1. zinc blende gallium(III) arsenide (space group F-43m), P interstitial defect, q = -1: r2SCAN meta-GGA distance from P to Ga (the 3rd nearest Ga) 3.07 Å, stretching force constant between P and Ga (the 3rd nearest Ga) 0.9 eV/Å², distance from P to As (the 2nd nearest As) 3.14 Å, stretching force constant between P and As (the 2nd nearest As) 1.3 eV/Å², distance from P to As (the 3rd nearest As) 3.26 Å, stretching force constant between P and As (the 3rd nearest As) 1.4 eV/Å²